Formula & System & Functional & Remark & Thermodynamic threshold energy at 0 K [eV] \\
\hline
gas-phase reaction e + HfClBr$_{2}$ → HfClBr + Br⁺ + 2e & - & ωB97M-V//ωB97X-D3(BJ) & not checked against measurements; spin-contaminated & 15.98 \\
gas-phase dissociative ionization e⁻ + Ni(vtms)(CO)2 → Ni(CO)2⁺ + SiMe3(vinyl) + 2 e⁻ & vtms: vinyltrimethylsilane & r2SCAN-D4//ωB97X-D3(BJ) & not checked against measurements; the double hybrid and the other functionals disagree & 10.07 \\
gas-phase ion-pair formation e⁻ + GeF(dmamp) → Ge(dmamp)⁺ + F⁻ + e⁻ & dmamp: 1-dimethylamino-2-methyl-2-propoxo & PBE0-D3(BJ)//ωB97X-D3(BJ) & not checked against measurements & 7.52 \\
gas-phase ion-pair formation e⁻ + GeH2(NMe2)2 → GeH(NMe2)2⁺ + H⁻ + e⁻ & - & ωB97M-V//ωB97X-D3(BJ) & not checked against measurements & 8.49 \\
the gas-phase dissociative ionization e⁻ + WO(OH)2 → W(OH)2 + O⁺ + 2 e⁻ & - & r2SCAN-D4//ωB97X-D3(BJ) & not checked against measurements; a ground state's spin is unsure & 21.70 \\
the gas-phase ion-pair formation e⁻ + ZrCl3(NEt2) → ZrCl3⁻ + NEt2⁺ (rearranged) + e⁻ & - & B2GP-PLYP-D3(BJ)//ωB97X-D3(BJ) & not checked against measurements; a ground state's spin is unsure; spin-contaminated & 7.81 \\
dissociative (e,2e) reaction of gas-phase ZrBr yielding Zr⁺ and atomic Br & - & ωB97M-V//ωB97X-D3(BJ) & not checked against measurements; includes a large, rough spin-orbit shift; a ground state's spin is unsure; an atom's spin-orbit lowering may be too small & 10.46 \\
electron-impact fragmentation of TaO$_{2}$Br gas into the cation TaOBr⁺ and the atomic anion O⁻ & - & B2GP-PLYP-D3(BJ)//ωB97X-D3(BJ) & not checked against measurements & 13.46 \\